Computed values

the Y3PtZn3Si2(10-10) surface in P-62m (11.7 Å film) was studied in hybrid DFT (HSE06) (remark: doubtful: it includes the strain energy of another functional's geometry), where its E_surf equals 1.47 J m⁻².
Within hybrid DFT (HSE06), the (101) surface of IrNiSn4 in P4/mmm (7.2 Å film) is found to have a work function Φ of 4.28 eV.
the BaMg2AgSi(100) surface in I4mm (4.5 Å film) was studied in vdW-DF2 (remark: doubtful: it includes the strain energy of another functional's geometry), where its E_surf equals 0.64 J m⁻².
Within r2SCAN+SOC, the PtPd2Al(101) surface in I4/mcm (8.9 Å film) (remark: doubtful: it includes the strain energy of another functional's geometry) is found to have an E_surf of 1.64 J m⁻².
CdZn4S5 in Imm2 was studied in hybrid DFT (HSE06), where its enthalpy of formation equals -0.93 eV atom⁻¹.
Within hybrid DFT (HSE06), WMo2Ga in P4_2/mmc is found to have an enthalpy of formation of -0.10 eV atom⁻¹.
Within DFT (r2SCAN), ordered In0.25Ga0.75Sb in P3m1 is found to have an a of 4.397 Å and a unit-cell edge length c of 14.54 Å.
Ba3SiS5 in P-43m was studied in hybrid DFT (HSE06), where its enthalpy of formation equals -1.82 eV atom⁻¹.
Within DFT (LDA), the ZrNi2Si2(100) surface in I4/mmm (11.2 Å film) (remark: doubtful: it includes the strain energy of another functional's geometry) is found to have an E_surf of 2.62 J m⁻².
Within PET-MAD-S 1.6 (machine-learned potential), a neutral Ta antisite on the Mo site (site 3 of 3) in TaWMo6 in P4/mmm (32-atom cell, from the pure elements) is found to have an E_form of -0.13 eV.
Within optPBE-vdW, Br substituting for Te in PdTeI in P4_2/mmc (1 in 8) is found to have a N(E) within ~0.4 eV of EF of 0.491 states/eV per atom.
the ordered Mg0.2Cd0.8Se(100) surface in I-4 (19.1 Å film) was studied in DFT (r2SCAN), where its IP equals 5.82 eV.
O substituting for Cl in CdSnSCl2 in Cmcm (1 in 12) was studied in MACE-MPA-0 (machine-learned potential) (remark: doubtful: it includes the strain energy of another functional's geometry), where its substitution energy E_sub equals 0.26 eV.
Within r2SCAN+D3(BJ), Sc substituting for In in delafossite AgInO2 in R-3m (1 in 7) is found to have a substitution energy E_sub of -4.83 eV.
Co substituting for Fe (12-fold site) in Fe5Al8 in I-43m (1 in 10) was studied in MACE-MPA-0 (machine-learned potential), where its substitution energy E_sub equals -0.27 eV.
Within PBEsol+SOC, the (101) surface of Tb2O2Te in I4/mmm (3.7 Å film) is found to have an E_surf of 0.83 J m⁻².
the GaAl4P2As3(100) surface in I-4m2 (7.9 Å film) was studied in hybrid DFT (HSE06), where its average nearest-neighbor distance ⟨dNN⟩ equals 2.385 Å, its z_max − z_min of the slab's atomic positions equals 6.630 Å and its smallest interatomic separation equals 2.331 Å.
Si substituting for Ga in TaV2Ga in P4/mmm (1 in 8) was studied in optPBE-vdW (remark: doubtful: it includes the strain energy of another functional's geometry), where its substitution energy E_sub equals -0.52 eV.
The (010) surface of Pt2AuZn6 in C2/m (7.6 Å film) was studied in SG4, where its N(E) within ~0.2 eV of EF equals 0.317 states/eV per atom.
Within hybrid DFT (HSE06), neutral interstitial H in Pd2AuTe6 in P-31m (27-atom cell) (remark: doubtful: the cells may differ in a second way, such as a distortion that only some of them made, so their differences needn't come from the stated change) is found to have a N(E) within ~0.4 eV of EF of 0.413 states/eV per atom.
the BaZn3Ga(100) surface in I4mm (6.7 Å film) was studied in DFT (LDA) (remark: doubtful), where its N(E) within ~0.2 eV of EF equals 0.669 states/eV per atom.
A neutral As vacancy in InGa2AlAs4 in I-42m (32-atom cell) was studied in DFT (r2SCAN), where its computed energy gap between occupied and unoccupied states equals 0.000 eV.
Within r2SCAN+rVV10, the RbLiRuF6(11-20) surface in P312 (5.3 Å film) (remark: doubtful: the run may have ended in a false, metastable or unconverged electronic or spin state) is found to have a max. atomic spin moment ms of 1.244 μ_B.
IrRh2Co4Ni in I4/mmm was studied in DFT (r2SCAN), where its N(E) within ~0.4 eV of EF equals 0.954 states/eV per atom, its spin polarization ratio near the Fermi energy equals -45.59 %, its max. atomic spin moment ms equals 2.128 μ_B and its ΔH_mix relative to IrRh2Ni5 (I4/mmm) and IrRh2Co5 (I4/mmm) equals -2.764 meV/atom.